DFT results

Calculations on zirconium(IV) nitride (No. 63) with DFT-HSE06 yield a calculated band gap of 0.70 eV. In experiments on Zr3N4 (phase not stated), the band gap is 2.2 eV (approximate value).